First-principles data

## TiSiC2 (R3m), +1% uniaxial strain along [0001]
DFT (PBE) results
energy difference ΔE with respect to the unstrained lattice: 1.148 meV/atom
uniaxial stress σ (positive in tension): 3.174 GPa

## In₃AlSb₃As (Pmmm), under uniaxial strain of +0.8% in the [100] direction
SevenNet-0 (machine-learned potential) results
energy difference ΔE with respect to the unstrained lattice: 0.227 meV/atom
uniaxial stress σ (positive in tension): 0.350 GPa

## PdNiSi₂ (P2₁/m), (001) in-plane biaxial strain of +2%, no out-of-plane cell relaxation
MACE-MPA-0 (machine-learned potential) results
energy difference ΔE with respect to the unstrained lattice: 10.64 meV/atom
average in-plane stress (tensile positive): 5.958 GPa

## Sn₃Pb₃Si₂ (P3m1), under uniaxial strain of +1% in the [11̄00] direction
MACE-MPA-0 (machine-learned potential) results
energy difference ΔE with respect to the unstrained lattice: 0.399 meV/atom
uniaxial stress σ (positive in tension): 0.382 GPa

## TaNbMo₂S₈ (Imm2), (010) in-plane biaxial strain of +2%, no out-of-plane cell relaxation
rev-vdW-DF2 results
energy difference ΔE with respect to the unstrained lattice: 12.20 meV/atom
average in-plane stress (tensile positive): 5.080 GPa

## K₂TaNbO₆ (P4mm), ε_biax = +0.8% in the (001) plane
PET-MAD-S 1.6+D3(BJ) (machine-learned potential) results
energy difference ΔE with respect to the unstrained lattice: 1.786 meV/atom
average in-plane stress (tensile positive): 2.787 GPa

## Al2GaAs3 (I-4m2), +3% biaxial strain in the (110) plane, other dimensions held
SevenNet-l3i5 (machine-learned potential) results
energy difference ΔE with respect to the unstrained lattice: 17.80 meV/atom
average in-plane stress (tensile positive): 3.788 GPa

## In₃Ga₂PAs₄ (Imm2), [001]–[010] shear strain: +2.25%
PET-MAD-S 1.6+D3(BJ) (machine-learned potential) results
energy difference ΔE with respect to the unstrained lattice: 1.592 meV/atom
shear stress: 0.930 GPa

## LuTa₃O₉ (P2₁/m), ε_biax = -0.75% in the (100) plane
PET-OMAD-S (machine-learned potential) results
energy difference ΔE with respect to the unstrained lattice: 1.082 meV/atom
average in-plane stress (tensile positive): -1.920 GPa

## Co₂Pt₅NiSi₈ (Cm), under uniaxial strain of +1% in the [100] direction
MACE-MPA-0 (machine-learned potential) results
energy difference ΔE with respect to the unstrained lattice: 0.675 meV/atom
uniaxial stress σ (positive in tension): 1.569 GPa

## SnGeO₄ (Cmmm), ε_biax = +3% in the (001) plane
SevenNet-l3i5 (machine-learned potential) results
energy difference ΔE with respect to the unstrained lattice: 16.35 meV/atom
average in-plane stress (tensile positive): 7.339 GPa

## GeSi3 (R3m), -2% biaxial strain in the (0001) plane
DFT (PBE) results
energy difference ΔE with respect to the unstrained lattice: 10.90 meV/atom
average in-plane stress (tensile positive): -4.256 GPa